Computed values

crystal; space group; case; functional; remark; result
Hf0.5Zr0.5O2/SiO2 gate stack on Si(001); -; "O atom (bonded to 1 Si at 1.61 Å and 1 Zr at 1.97 Å with an angle of 125°; 5.1 Å from the defect's centre; 2.2 Å into the amorphous SiO2 from the SiO2/Hf0.5Zr0.5O2 interface nearest the channel's lower face) at interstitial H (charge -1; 1.8 Å into the amorphous SiO2 from the SiO2/Hf0.5Zr0.5O2 interface nearest the channel's lower face) in a stack"; r2SCAN ΔSCF on HSE06 geometries; "atoms' shifts narrowly missed their lab check; one small model of the interface"; E_B(O 1s) − mean E_B(O 1s, interior of defect-free a-SiO2 on the upper channel face) -1.84 eV
amorphous GaZnO_x (Ga/Zn = 5/1); -; "O atom (bonded to 3 Ga; 3.36 Å from the defect) at an O vacancy holding one H (charge +1; as H on metal; the missing O was bonded to 3 Ga; nearest metals Ga at 1.7 Å, Ga at 1.8 Å, Ga at 2.6 Å, Ga at 3.3 Å and Ga at 3.4 Å)"; r2SCAN; "not checked against measurements; a learned potential made the glass; includes a lasting rearrangement of the glass; without the cell's charged background, about 0.2 eV higher per unit of positive charge; with the core hole its sign may differ"; "initial-state O 1s core-level shift (CLS) from the mean O binding energy in the defect-free film 0.72 eV; ΔE_B(O 1s, initial state) with respect to the same site in the defect-free cell -0.08 eV"
wurtzite GaN; P63mc; Mn on Ga's site next to interstitial F, charge +1, spin 1, about Cs symmetry, nucleus: Ga with 4 N at 1.93 to 1.98 Å, 3.23 Å from the atom with the most spin, mean of 2 alike; r2SCAN on HSE06 geometries; may be spin-contaminated; "⁶⁹Ga quadrupole coupling constant 19.4 MHz; ∫(ρ↑ − ρ↓) dV over the atom's Voronoi cell 0.005 electrons"
fluorinated monoclinic HfO2(001), with 7.6 bridging F per nm²; -; "surface Hf atom (bonded to 4 O and 2 F, and to F of the adsorbate; 0.9 Å below the adsorbate-free surface's top heavy atom) beside reacted MoF6 (split into F5Mo (on Hf and O) and F (on Hf)), coverage 0.95 per nm²"; r2SCAN on r2SCAN+rVV10 geometries; "one of several forms of this termination; the surface is metastable, as it has a lower form; other products may be lower"; "Bader atomic charge q(Hf) in the electronic ground state 2.74 e; Bader charge on core-ionised Hf, counting the hole's positive charge 2.93 e"
Si(001)-(2×1):H surface with SB steps of the rebonded type, bare only at the reaction site; -; reaction BCl3(g) → BCl2* + Cl* (dissociative adsorption) at the two atoms of the upper terrace's last dimer (bare Si and bare Si), lateral cell area of 4.73 nm²; HSE06-D3(BJ)//r2SCAN+rVV10 with a ωB97M-V cluster correction; "r2SCAN+rVV10 missed its lab check on barriers; a bare dimer is flat rather than buckled in some state; a barrierless path may exist"; "transition-state energy relative to the separated reactants -0.35 eV; E_a,rev 2.14 eV"
monoclinic zirconium(IV) oxide; -; Nb dopant on a Zr site complexed with the O vacancy (NbZr–VO), charge -2, spin 1/2, on the O site with 4 Zr at a mean 2.21 Å, about C1 symmetry, nucleus: Zr with 6 O at 2.02 to 2.35 Å, 3.13 Å from the atom with the most spin; HSE06; -; "∫(ρ↑ − ρ↓) dV over the atom's Voronoi cell -0.048 electrons; s-orbital spin population in the atom's PAW sphere -0.005 electrons; PAW-sphere p spin population of the atom -0.001 electrons; N_d↑ − N_d↓ in the atom's PAW sphere -0.028 electrons"
amorphous InZnO_x (In/Zn = 1/1); -; "Zn atom (with a share of the trapped electrons; neighbours O at 1.95, 1.98 and 2.05 Å; nearest metal In at 2.64 Å; 1.61 Å from the defect) at an O vacancy (charge 0; the missing O was bonded to 3 In and 1 Zn; nearest metals Zn at 1.6 Å, In at 2.0 Å, In at 2.0 Å, In at 2.9 Å and In at 3.1 Å)"; r2SCAN; "such values missed their lab check; a learned potential made the glass"; "nuclear quadrupole coupling constant C_Q of ⁶⁷Zn 10.9 MHz; quadrupole asymmetry parameter η 0.72"
a free-standing (10-10) film of 5 cation layers cut from hexagonal (P-3m1) La2O3; -; indexed on a 3.9 × 3.9 × 6.1 Å cell, bare; r2SCAN+rVV10; this method missed its lab check; "percent change in the distance between cation planes 1 and 2 with respect to the bulk (counting from the side with the higher vacuum level) -1.6 %; percent change in the distance between cation planes 2 and 3 with respect to the bulk (counting from the side with the higher vacuum level) 0.9 %; percent change in the distance between cation planes 3 and 4 with respect to the bulk (counting from the side with the higher vacuum level) 0.9 %; percent change in the distance between cation planes 4 and 5 with respect to the bulk (counting from the side with the higher vacuum level) -1.6 %"
Ta2N; P-31m; Os migration by the interstitial mechanism; optB86b-vdW on r2SCAN geometries; not checked against measurements; "in-plane migration barrier, (001) plane 2.07 eV; migration energy for three-dimensional diffusion 2.89 eV; formation energy of the highest transition state for Os migration, referenced to bulk Os 8.19 eV"
F-decorated As vacancy near the Al2O3 interface on the Ga-terminated GaAs(001) surface; -; 1.7 Å inside GaAs from interface 1, the cation-terminated top GaAs (001) surface capped by Al2O3; HSE06; "one site in one model; shallow levels aren't counted; includes a wider rearrangement of the stack; its depth differs with its charge"; "q(E_F = E_VBM), GaAs 2 e; q (E_F at GaAs CBM) -2 e"
thermal ALD cycle Ir(CH2CHCH2)(CO)3/purge/1,3-cyclohexadiene/purge for Ir growth on Ir(111); -; doses: 10 Pa for 2 s then 100 Pa for 10 s, with 5 s purges, chd: 1,3-cyclohexadiene; a mean-field microkinetic model on RPBE//rev-vdW-DF2 (worse than guessing on published processes); "this model missed its lab check; the model has no sink for the precursor's carbon, so any that stays limits growth; no growth of Ir, with solid C favoured; that may be false, as this functional puts deposition too far uphill"; "net growth per cycle (GPC) of Ir at 100 °C 0.00 atoms/nm²; net growth per cycle (GPC) of Ir at 200 °C 0.00 atoms/nm²; net growth per cycle (GPC) of Ir at 300 °C 0.00 atoms/nm²; net growth per cycle (GPC) of Ir at 400 °C 0.00 atoms/nm²"
pristine aluminum (111) substrate; -; "C atom (bonded to H, 2 C and Co; one of 2 alike) of intact adsorbed CoCp(CO)2, surface coverage 0.91 nm⁻²"; RPBE ΔSCF on r2SCAN+rVV10 geometries; "not checked against measurements; partly dissociated, with a bond stretched by over 18%"; core-level C 1s binding-energy shift (relative to C bonded to H, 2 C and Co in gaseous CoCp(CO)2, after adding the adsorbate-free surface's work function) -2.59 eV
amorphous InGaO_x (In/Ga = 3/1); -; "O atom (bonded to 4 In; 2.87 Å from the defect) at interstitial H (charge +1; as a hydroxyl; nearest metals In at 2.6 Å, In at 2.6 Å, In at 2.6 Å, In at 2.8 Å and In at 3.2 Å)"; HSE06 on r2SCAN geometries; "such values missed their lab check; a learned potential made the glass; includes a lasting rearrangement of the glass"; C_Q(¹⁷O) -2.97 MHz
a-InGaZnO (In:Ga:Zn = 5:1:3); -; "O atom (bonded to 3 In and 1 Zn; 2.88 Å from the defect) at an O vacancy (charge +2; the missing O was bonded to 2 In and 2 Zn; nearest metals Zn at 2.4 Å, In at 2.6 Å, Zn at 2.6 Å, In at 2.7 Å and In at 3.3 Å)"; HSE06 on r2SCAN geometries; "such values missed their lab check; a learned potential made the glass; includes a lasting rearrangement of the glass"; C_Q(¹⁷O) -2.26 MHz
β-Ga2O3; C2/m; C on O's site next to Ti on Ga's site, charge 0, spin 1/2, on the Ga site with 6 O at a mean 2.00 Å and the O site with 3 Ga at a mean 1.87 Å, about Cs symmetry, nucleus: O with 3 Ga at 1.84 to 1.95 Å, 2.68 Å from the atom with the most spin; DD-PBE0 on HSE06 geometries; this charge is never the stable one; "¹⁷O A_iso -27.0 MHz; anisotropic part b of the ¹⁷O hyperfine interaction (A∥ = a_iso + 2b) -7.43 MHz; C_Q(¹⁷O) 6.08 MHz; ∫(ρ↑ − ρ↓) dV over the atom's Voronoi cell 0.048 electrons"
polar orthorhombic (Pca21) HfO2 with Gd on 12.5% of the cation sites and compensating vacancies on 3.12% of the O sites; -; (111)-oriented film at 0% epitaxial strain, biaxial, one Hf28Gd4O62 special quasirandom structure, uniform switching in which polar layers become spacers and vice versa; HSE06 on r2SCAN+rVV10 geometries; not checked against measurements; barrier height for polarization switching 49.8 meV per formula unit
hydroxylated bixbyite In2O3(111), with 3.4 bridging OH per nm²; -; "C atom (in C9H21O3Ti; bonded to H, O and 2 C; one of 3 alike) of the adsorbed product of the step O-H* + Ti(OiPr)4 → O-Ti(OiPr)3* + iPrOH, coverage 0.56 per nm²"; PBEsol ΔSCF on r2SCAN+rVV10 geometries; "its lab check passed, but had no case like this; the product may have lower forms"; binding energy E_b of the carbon 1s level with respect to the vacuum level of the surface without adsorbates (calibrated to one measured line) 290.78 eV
IGZO (ZnInGaO4); R3m, no. 160; Li dopant on an In site (LiIn), ordered host, defect in charge state -2; PBEsol (partly with r2SCAN force constants) + T-matrix; "not checked against measurements; the defect's scattering is probably a little low; a charged defect's resonance can depend on the cell's size; the real, disordered material conducts heat much less well; rough, as an atom is too loosely held to be harmonic"; lowest phonon resonance frequency (sharp or broad resonance) in the scattering phase shifts 3.9 THz
zinc monoxide (ZnO); -; S dopant on an O site complexed with the Zn vacancy (SO–VZn), charge 0, Cs symmetry, local vibrational mode: the highest of 4 found about its light atoms, mainly a stretch of O-S; r2SCAN; "its lab check passed, but had no case like this; may lie within the host's longitudinal optical band"; "vibrational frequency in the harmonic approximation 597 cm^-1; harmonic frequency with ³⁴S substituted for the defect's ³²S 593 cm^-1"
HO2⁻-mediated cleavage of the Si-N bond of the silicon nitride cluster model Si(NH2)2(OH)-N(SiH3)2 in water, the O-O bond of HO2⁻ staying intact; -; with 3 extra explicit water molecules and 1 M etchant, via an associative route; ωB97M-V/SMD//B3LYP-D4; "this method missed its lab check; ωB97M-V's Si-N barriers are far below those from measured etch rates"; "Δ‡G at 25 °C (greatest increase from the reactants or any preceding local minimum) 56.0 kJ mol⁻¹; log10(k_Eyring/s⁻¹) per bond at 25 °C with 1 mol/L etchant 3.0; log10 of the bimolecular Eyring rate constant per bond (L mol⁻¹ s⁻¹, 25 °C, dilute limit) 3.0"
single Si adatom on the Os(0001) surface; -; -; r2SCAN+rVV10; not checked against measurements; adatom binding energy relative to the free atom (negative = bound) -5.935 eV
α-aluminum(III) oxide; R-3c, no. 167; Cl dopant on an O site complexed with a Zr dopant on an Al site (ClO–ZrAl), charge +1, spin 1/2, about C1 symmetry, nucleus: Cl with 3 Al at 2.13 to 2.27 Å and 1 Zr at 2.39 Å, part of the defect, 2.39 Å from the atom with the most spin; PBEsol on HSE06 geometries; -; "C_Q(³⁵Cl) 14.4 MHz; ∫(ρ↑ − ρ↓) dV over the atom's Voronoi cell 0.056 electrons"
Al3Ni2; P-3m1, no. 164; F randomly substituted for Ni, Ni-site fraction 15%, overall site fraction 6.0/100, no phonons, direction-averaged; r2SCAN + Kubo-Greenwood on PBEsol geometries; many defects may have changed form on relaxing; "electrical resistivity in the T → 0 limit 129 uOhm cm; concentration-normalised residual resistivity of the defects 22 μΩ cm per % of sites"
H-phase MoTe2 monolayer supported on a polar α-In2Se3-like Ga2Te3 monolayer; -; 2×2 on √3×√3 cells, rotated by 30°, the polar layer strained to fit, the polar layer's dipole towards H-MoTe2, which lies on its fourfold side; rev-vdW-DF2; "not checked against measurements; rough, as the gap is nearly or fully closed"; "VBM relative to the vacuum level above -4.456 eV; conduction band edge E_c relative to the vacuum level on the upper side -4.406 eV"
the reaction MoOF4* → MoF4* + O* on Mo(110) precovered with 10.7 H per nm²; -; 1.12 nm² cell; harmonic transition-state theory on rev-vdW-DF2; "this method missed its lab check on clean surfaces' barriers; may be too fast, as any rise to the separated fragments isn't counted"; "log10 of the forward rate coefficient in s⁻¹ at 200 °C 10.3; log10 of the forward rate coefficient in s⁻¹ at 300 °C 10.8; log10 of the forward rate coefficient in s⁻¹ at 400 °C 11.1; common logarithm of the reaction probability per surface collision from the gas phase at 300 °C, layer blocking not included 0.0"
dissociation of adsorbed Si3H8 into SiH3SiHSiH3* and H* on Si-terminated NbSi2(10-12) bearing 7.8 CH3O per nm²; -; lateral cell area: 1.53 nm²; harmonic transition-state theory on optB88-vdW//rev-vdW-DF2; "the same calculation in rev-vdW-DF2 missed its lab check on clean surfaces' barriers; the surface itself rearranges; the layer rearranges into a higher form than its reference, and a lower one may exist; the barrier may be too low, as DFT didn't follow the whole path"; log10 of the backward rate constant in site⁻¹ s⁻¹ at 300 °C and unit coverages 8.0
transition state of the gas-phase ligand metathesis of Al(CH3)2Cl with SiCl(CH3)3 yielding Al(CH3)Cl2 and Si(CH3)4; -; singlet-state reaction; ωB97X-D3(BJ); -; "absolute frequency of the imaginary mode 242 cm^-1; sum of Hirshfeld charges on the atoms of the first reactant -0.14 e"
amorphous InGaO_x (In/Ga = 1/5); -; "H atom (neighbours Ga at 1.67 Å (which has 4 O), Ga at 1.82 Å (4 O); nearest O at 2.35 and 2.46 Å) at an O vacancy with two H 3.9 and 4.1 Å away (charge 0; as two H on metals; the missing O was bonded to 3 Ga; the metals nearest to the vacant site are Ga at 2.1 Å, Ga at 2.1 Å, Ga at 2.8 Å, Ga at 2.9 Å and Ga at 2.9 Å)"; r2SCAN; "such values missed their lab check, which had only other elements; a learned potential made the glass; includes a lasting rearrangement of the glass"; "²H quadrupole coupling constant C_Q 0.049 MHz; quadrupole asymmetry parameter η 0.70"
3C-SiC; F-43m; Na on Si's site, neutral, 3 unpaired electrons; HSE06 (partly with r2SCAN force constants) + T-matrix; "not checked against measurements; leaves out scattering by the defect's spin or reorientation; the change in the bonds probably reaches beyond the atoms calculated; from a small supercell, whose images affect the defect strongly"; lowest phonon resonance frequency (sharp or broad resonance) in the scattering phase shifts 5.2 THz
non-defective Si-O bond near the SiO2-on-Si0.5Ge0.5(001) interface (Si0.5Ge0.5 strained to Si); -; 0.6 Å into the Si0.5Ge0.5 from interface 1, total charge 0, reaction: Si-O + NH3 → Si-NH2 + H-O; HISS + transition-state theory with a kT/h prefactor; "one path at one site in one model; the bonds that change differ from those named; not checked against measurements"; "log₁₀ of the forward reaction rate (s⁻¹) including zero-point energy at 125 °C -7.3; log₁₀ of the forward reaction rate (s⁻¹) including zero-point energy at 400 °C 1.2; log10(k_rev/s⁻¹) with zero-point energy correction at 125 °C 10.4; log10(k_rev/s⁻¹) with zero-point energy correction at 400 °C 11.7"
HfSiO4; I41/amd; P on Si's site next to a vacancy of Hf, charge -3, atom: P with 4 O at 1.50 to 1.58 Å, part of the defect; PBEsol ΔSCF on r2SCAN geometries; such values missed their lab check, which had only other elements; P 2p binding energy minus that of phosphorus substituting for silicon in charge state +1 -1.67 eV
gas-phase dissociative electron attachment e⁻ + Sn(MeCp)2 → Sn(MeCp)⁻ (rearranged) + MeCp; -; -; PBE0-D3(BJ)//ωB97X-D3(BJ); not checked against measurements; thermodynamic threshold energy at 0 K 1.80 eV